Simulation summary

compound	symmetry	system	functional	result
PbZr2Ba3O9	P-3m1	biaxially strained by -1.5% in the (0001) plane	r2SCAN meta-GGA	E_strain 6.185 meV atom⁻¹; mean in-plane normal stress in the tension-positive convention -4.433 GPa
SnAlCuSe4	I-4	biaxially strained by +1% in the (001) plane	DFT-LDA	E_strain 0.797 meV atom⁻¹; mean in-plane normal stress in the tension-positive convention 0.567 GPa
CsH2N	Cm	biaxially strained by +1% in the (100) plane	vdW-DF2	E_strain 0.106 meV atom⁻¹; mean in-plane normal stress in the tension-positive convention 0.225 GPa
GaKSe2	C2/c	biaxially strained by +2.4% in the (001) plane	WC	E_strain 2.126 meV atom⁻¹; mean in-plane normal stress in the tension-positive convention 0.501 GPa
GaIn4P2Sb3	R3m	biaxially strained by -2% in the (0001) plane	DFT-LDA	E_strain 8.687 meV atom⁻¹; mean in-plane normal stress in the tension-positive convention -2.468 GPa
InAl3N3As	R3m	+1.5% biaxial strain in the (0001) plane	MACE-MPA-0 (machine-learned potential)	E_strain 4.334 meV atom⁻¹; mean in-plane normal stress in the tension-positive convention 3.161 GPa
Zn2Be2TeSe3	Pm	biaxially strained by -1% in the (100) plane	PET-MAD-S 1.6 (machine-learned potential)	E_strain 1.886 meV atom⁻¹; mean in-plane normal stress in the tension-positive convention -1.447 GPa
Pt2P3N	P2_1	uniaxially strained by -4.5% along [010], zero transverse strain	DFT (PBEsol)	E_strain 39.91 meV atom⁻¹; uniaxial stress (+ tensile, − compressive) -21.53 GPa
GaB3Sb2As2	Cm	uniaxially strained by +2% along [010], zero transverse strain	r2SCAN meta-GGA	E_strain 4.320 meV atom⁻¹; uniaxial stress (+ tensile, − compressive) 3.731 GPa
ZnN6	P2_1/c	uniaxially strained by +1.5% along [010], zero transverse strain	rVV10	E_strain 0.325 meV atom⁻¹; uniaxial stress (+ tensile, − compressive) 0.483 GPa
A-type yttrium(III) oxide	P-3m1	biaxially strained by +2.4% in the (0001) plane	mBEEF	E_strain 13.44 meV atom⁻¹; mean in-plane normal stress in the tension-positive convention 6.428 GPa
ordered Sn0.25Si0.75	Imm2	-0.8% uniaxial strain parallel to [001]	DFT (PBEsol)	E_strain 0.559 meV atom⁻¹; uniaxial stress (+ tensile, − compressive) -0.963 GPa
half-Heusler PdYSb	F-43m	biaxially strained by -2.4% in the (001) plane	optB86b-vdW	E_strain 14.08 meV atom⁻¹; mean in-plane normal stress in the tension-positive convention -4.086 GPa
InS (indium(II) sulfide)	Pnnm	biaxially strained by +1% in the (001) plane	vdW-DF2	E_strain 0.978 meV atom⁻¹; mean in-plane normal stress in the tension-positive convention 0.617 GPa
zinc-blende mercury(II) selenide	F-43m	biaxially strained by -3% in the (111) plane	DFT (PBEsol)	E_strain 13.59 meV atom⁻¹; mean in-plane normal stress in the tension-positive convention -2.465 GPa
Ta2SrS5O	Cm	+1% uniaxial strain parallel to [001]	DFT (PBEsol)	E_strain 0.204 meV atom⁻¹; uniaxial stress (+ tensile, − compressive) 0.306 GPa
BiSc3SeTe5	Cm	biaxially strained by -2% in the (100) plane	rVV10	E_strain 6.383 meV atom⁻¹; mean in-plane normal stress in the tension-positive convention -1.687 GPa
half-Heusler lithium zinc arsenide	F-43m	-2% uniaxial strain parallel to [110]	SCAN+rVV10	E_strain 2.858 meV atom⁻¹; uniaxial stress (+ tensile, − compressive) -2.499 GPa
TaP (tantalum monophosphide)	I4_1md	biaxially strained by +1.6% in the (001) plane	MACE-MPA-0 (machine-learned potential)	E_strain 9.588 meV atom⁻¹; mean in-plane normal stress in the tension-positive convention 6.097 GPa
AuCl (aurous chloride)	I4_1/amd	biaxially strained by +3% in the (001) plane	MACE-MPA-0 (machine-learned potential)	E_strain 2.807 meV atom⁻¹; mean in-plane normal stress in the tension-positive convention 0.525 GPa
NiAs-type titanium monosulphide	-	-2.4% uniaxial strain parallel to [1-100]	PET-MAD-S 1.6 (machine-learned potential)	E_strain 4.265 meV atom⁻¹; uniaxial stress (+ tensile, − compressive) -3.770 GPa
AuIn3As2Te2	P-4m2	+2.25% shear strain between [110] and [001]	r²SCAN+SOC	E_strain 1.352 meV atom⁻¹; shear component of the stress tensor 0.626 GPa
ordered Ba0.75Ca0.25Te	Cmmm	biaxially strained by +2% in the (001) plane	DFT (PBEsol)	E_strain 5.853 meV atom⁻¹; mean in-plane normal stress in the tension-positive convention 1.164 GPa
GaInSTe	P-3m1	biaxially strained by -1.5% in the (0001) plane	rVV10	E_strain 2.865 meV atom⁻¹; mean in-plane normal stress in the tension-positive convention -1.070 GPa